Ru5Ge (#10)
functional: DFT (r2SCAN)
lattice parameter a: 3.778 Å
b: 3.787 Å
volumetric mass density: 11.57 g/cm3
avg. NN distance r_NN: 2.607 Å
average nearest-neighbor distance around Ge (CN = 12): 2.730 Å

Sr4Pt2Au (#166)
functional: PET-OMat-S (machine-learned potential)
G_H: 17.56 GPa
Young's modulus (Voigt–Reuss–Hill average): 45.64 GPa
elastic tensor component C11: 60.07 GPa
elastic tensor component C12: 27.57 GPa
elastic tensor component C13: 27.30 GPa
elastic tensor component C33: 56.65 GPa

CaAu2SiS4 (#23)
functional: DFT (LDA)
strong-absorption onset (α = 10 μm⁻¹): 2.713 eV
reflectance (589 nm): 26.33 %
real part of the complex refractive index at 589 nm: 3.101
imaginary part of the refractive index at 589 nm: 0.143
real part of the complex refractive index at 193 nm: 2.059
imaginary part of the refractive index at 193 nm: 1.714

ScZnCrO4 (#74), F_O (next to 2 Cr, 1 Sc and 1 Zn), 1/16 substitution
functional: DFT (LDA)
remark: doubtful
total magnetization of the cell: 0.006 μ_B
maximum site-projected spin moment: 2.402 μ_B

Sr3RuSb2O6 (P-3m1)
functional: DFT (PBEsol)
volume per atom: 15.1 Å^3/atom

CsAg3Se2 (C2/m), Cd substituting for Ag (next to 6 Ag and 3 Se), 1 in 18
functional: r²SCAN+D3(BJ)-ATM
theoretical widest band gap in the vicinity of the Fermi level: 0.384 eV
theoretical energy gap between occupied and unoccupied states: 0.000 eV

Cs3CdCl5 (#140), neutral V_Cl (6-fold site), periodic cell with 36 atoms
functional: DFT (r2SCAN)
total magnetization of the cell: 1 μ_B
maximum site-projected spin moment: 0.233 μ_B

Ti5Co3Al2 (#123), (110) facet, 8.1-Å-thick slab
functional: vdW-DF-C09
remark: doubtful: it includes the strain energy of another functional's geometry
surface formation energy: 2.21 J/m²

Sc5AsTe5 (#12), neutral V_Te (site 3 of 3), 33 atoms per supercell, pure elements as reference
functional: hybrid DFT (HSE06)
remark: doubtful: it includes the strain energy of another functional's geometry
energy of formation: 3.82 eV

Zr3MoAl2N2 (P3m1), (11-20) surface, 7.9 Å film
functional: DFT (LDA)
average DOS within approximately ±0.2 eV of the Fermi level: 0.589 states/eV per atom

Co2CuAl2 (I4/mmm), (110) surface, 4.0 Å film
functional: PBEsol+DMFT
largest long-lived d-shell local moment in the paramagnetic state: 0.708 μ_B
maximum equal-time d-shell moment: 1.527 μ_B
m*/m_band: 2.292

Sc3Sb2Te (#194), neutral V_Te, periodic cell with 48 atoms
functional: DFT (r2SCAN)
average nearest-neighbor outward relaxation at the defect site: 0.025 Å
maximum host-atom displacement: 0.040 Å

ZrIBr2 (#63)
functional: vdW-DF2
remark: doubtful: the cell's symmetry or starting geometry may have kept it from a lower structure
average DOS within approximately ±0.4 eV of the Fermi level: 0.842 states/eV per atom

RuPd2O6 (P-31m)
functional: SCAN
total magnetic moment per atom: 0.22 μB/atom

GeTaO3 (C2)
functional: MACE-MPA-0 (machine-learned potential)
E_form: -2.19 eV per atom

TiSn3S7Te (P3m1), Se substituting for S (site 2 of 7), 1 in 21
functional: DFT (LDA)
remark: doubtful: it includes the strain energy of another functional's geometry
ΔE_sub: 0.32 eV